First-principles data

r2SCAN meta-GGA gives a nitrogen–nitrogen defect pair (N_i–N_i) in GaN (charge +2, Cs symmetry, local vibrational mode: the 4th highest of 8 found about its light atoms) (remark: the defect has a further local mode, which wasn't calculated) a ¹⁴N → ¹⁵N isotope shift of the harmonic frequency with both defect N atoms substituted of -3.9 1/cm.